Simulation summary

r²SCAN+rVV10 predicts that Ba₂Pb (#62) has a G of 11 GPa and a Young's modulus E of 28 GPa.

DFT (r2SCAN) predicts that ZrCo₂Zn (#225) has a G of 68 GPa and a Young's modulus E of 174 GPa.

DFT (PBE) predicts that TmMgGa (P-62m) has a G of 50 GPa and a Young's modulus E of 119 GPa.

DFT (r2SCAN) gives Ca₂EuVO₆ (#148) a G of 62 GPa and a Young's modulus E of 162 GPa.

DFT (r2SCAN) gives ScPt₂In (#225) a G of 28 GPa and a Young's modulus E of 78 GPa.

r²SCAN+U gives CoAlO₃ (#14) a G of 168 GPa and a Young's modulus E of 415 GPa.

DFT (r2SCAN) gives CaYCdIn (#216) a G of 29 GPa and a Young's modulus E of 73 GPa.

DFT (PBE) gives Nd₃Ta₂N₆ (#139) a G of 84.1 GPa and a Young's modulus E of 216 GPa.

DFT (r2SCAN) predicts that K₃Zn₂F₇ (#139) has a G of 28 GPa and a Young's modulus E of 74 GPa.

DFT (r2SCAN) predicts that Li₂ZrN₂ (#164) has a G of 122.1 GPa and a Young's modulus E of 285 GPa.

DFT (r2SCAN) predicts that C14 ScFe₂ has a G of 54 GPa and a Young's modulus E of 139 GPa.

r²SCAN+rVV10 gives CsAgHfTe₃ (#11) a G of 13 GPa and a Young's modulus E of 34 GPa.

r²SCAN+rVV10 gives sulvanite-type Cu₃TaSe₄ a G of 26 GPa and a Young's modulus E of 64 GPa.

DFT (r2SCAN) gives GdFe₂Si₂ (#139) a G of 75 GPa and a Young's modulus E of 187 GPa.

DFT (PBE) gives TiSb₂ (#140) a G of 54 GPa and a Young's modulus E of 134 GPa.

DFT (r2SCAN) gives WNi₂Ir₂ (#12) a G of 129 GPa and a Young's modulus E of 339 GPa.